* Cr2Ga3O12Y3 (Ia-3d): r2SCAN+U formation energy per atom -2.97 eV/atom
* CaY5Ag4 (P4/mmm): DFT (r2SCAN) principal EFG component Vzz at the Ca site -1.24 ×10²¹ V/m², ηQ(Ca) 0.00, Ca NQCC (absolute value) 1.23 MHz, position of the highest-frequency peak in the calcium NQR spectrum 0.263 MHz
* AlHfIrPd (F-43m): DFT (r2SCAN) average volume per atom 15.9 Å³/atom
* AgGa4In3Sr2 (P-4m2): DFT (r2SCAN) Sr 4d contribution to N(EF) in states per eV per Sr atom 0.28, Ag 4d contribution to N(EF) in states per eV per Ag atom 0.069, In 5s contribution to N(EF) in states per eV per In atom 0.017, In 5p contribution to N(EF) in states per eV per In atom 0.20, Ga 4s contribution to N(EF) in states per eV per Ga atom 0.050, Ga 4p contribution to N(EF) in states per eV per Ga atom 0.33